Calculated properties

r2SCAN, Reuss's bound at 300 K gives Sc3Ni8Ag (space group #160) a Reuss bulk modulus at 300 K by r2SCAN of 152.6 GPa.
r2SCAN, Reuss's bound at 300 K gives CaB2C6 (space group #42) a Reuss bulk modulus at 300 K by r2SCAN of 93.7 GPa.
r2SCAN, Reuss's bound at 300 K gives CoTi4S8 (space group #12) a Reuss bulk modulus at 300 K by r2SCAN of 56.6 GPa.
r2SCAN+rVV10, Reuss's bound at 300 K gives ordered GaSb0.125As0.875 (space group #216) a Reuss bulk modulus at 300 K by r2SCAN of 69.7 GPa.